First-principles data

A Ge substitutional neighboring interstitial C in cubic diamond (C) (charge +1, spin 1/2, about C1 symmetry, nucleus: C with 3 C at 1.30 to 1.39 Å, part of the defect, 1.3 Å from the atom with the most spin) was studied in HSE06, where its A<sub>iso</sub>(¹³C) equals -6.83 MHz, its b(¹³C) (where A∥ = a + 2b) equals 13.0 MHz, its N↑ − N↓ in the atom's Voronoi cell equals 0.110 electrons, its s contribution to the site's PAW-sphere spin magnetisation equals 0.001 electrons and its atomic p spin population ρ<sub>p</sub> (PAW sphere) equals 0.062 electrons.

Within PBEsol on HSE06 geometries, C on O's site next to Ti on Hf's site in HfO2 (Pca21) (charge -1, spin 1/2, on the O site with 3 Hf at a mean 2.10 Å, about C1 symmetry, nucleus: C with 1 Ti at 1.89 Å and 2 Hf at 2.24 to 2.25 Å, part of the defect and with the most spin) (remark: this charge is never the stable one; the electron may be partly the host's own) is found to have an A<sub>iso</sub>(¹³C) of 31.1 MHz, a b(¹³C) (where A∥ = a + 2b) of 47.3 MHz and a N↑ − N↓ in the atom's Voronoi cell of 0.600 electrons.

Within HSE06, antisite C on the Si sublattice neighboring interstitial C in 4H-SiC (4H polytype, charge +1, spin 1/2, on the quasi-cubic site of Si, about Cs symmetry, nucleus: C with 4 Si at 1.88 to 1.89 Å, 4.24 Å from the atom with the most spin, mean of 2 alike) is found to have an A<sub>iso</sub>(¹³C) of 10.4 MHz, a b(¹³C) (where A∥ = a + 2b) of 1.37 MHz, a N↑ − N↓ in the atom's Voronoi cell of 0.014 electrons, a s contribution to the site's PAW-sphere spin magnetisation of 0.002 electrons and an atomic p spin population ρ<sub>p</sub> (PAW sphere) of 0.007 electrons.

O-site C neighboring In-site Ga in bixbyite In<sub>2</sub>O<sub>3</sub> (charge +3, spin 1/2, on the In site with 6 O at a mean 2.19 Å, about C1 symmetry, nucleus: C with 2 O at 1.27 Å and 1 Ga at 1.91 Å, part of the defect, 4.35 Å from the atom with the most spin) was studied in HSE06 (remark: probably depends on the cell's size), where its A<sub>iso</sub>(¹³C) equals 14.3 MHz, its b(¹³C) (where A∥ = a + 2b) equals 2.67 MHz, its N↑ − N↓ in the atom's Voronoi cell equals 0.025 electrons, its s contribution to the site's PAW-sphere spin magnetisation equals 0.002 electrons and its atomic p spin population ρ<sub>p</sub> (PAW sphere) equals 0.010 electrons.